Simulation summary

compound & symmetry & case & theory & remark & result \\
\hline
sodium cobalt oxide (NaCoO2) & Pmmn & - & DFT (r2SCAN) & doubtful: it includes the strain energy of another functional's geometry & formation enthalpy -1.44 eV/atom \\
HfTaC2 & P4/mmm & under an applied pressure of 10 GPa & DFT-PBE & - & cell volume per atom 11.4 Å³/atom \\
K2CdF2Cl2 & P4/mmm & - & DFT (LDA) & - & cell volume per atom 24.0 Å³/atom \\
Cd2AgIn & F-43m & - & DFT-PBEsol & without LO-TO splitting & highest optical phonon frequency at Γ 108 cm⁻¹ \\
lithium calcium silicate (Li2CaSiO4) & P3_121 & using the Li2SrSiO4 cell parameters & PBE0@PBE & - & calculated VBM–CBM gap 7.21 eV \\
ordered In0.5Al0.5BSb2 & Cm & -3% (001) biaxial strain & DFT-PBEsol & doubtful & energy relative to the unstrained structure 17.08 meV/atom \\
AlCu & P4/mmm & - & EAM (force field) & doubtful: it relaxed to a cell whose proportions differ from the given one's by over 8% & lowest optical-branch frequency at the BZ center (negative for an imaginary mode) 253.7 cm⁻¹ \\
CaMnGeO4 & Pnma & - & PBE+U & - & a 11.45 Å; b-axis length 6.586 Å; c-axis lattice parameter 5.164 Å \\
CdSn5O6 & P4mm & - & DFT (LDA) & doubtful: the gap is so narrow that the bands may be inverted & average electron effective mass 1.23 mₑ \\
Hf4AgZnAl6 & C2/m & +4.5% shear strain between [010] and [100] & PW91 & - & DOS within ~0.4 eV of EF 0.565 states/eV per atom \\
ordered Ba0.5Sr0.5ZrO3 & R3m & - & MACE-MPA-0 (machine-learned potential) & - & lowest optical-branch frequency at the BZ center (negative for an imaginary mode) -134.5 cm⁻¹ \\
PdNi3Ge2Si2 & Pm & - & DFT (LDA) & doubtful: it includes the strain energy of another functional's geometry & formation enthalpy -0.49 eV/atom \\